Calculated properties

Calculations on Ti₆Ir₅Zn (C2/m) with DFT-r2SCAN yield a reflectance at 450 nm of 51 %, a reflectance at 550 nm of 53 %, a reflectance at 633 nm of 57 % and a reflectance at 650 nm of 57 %.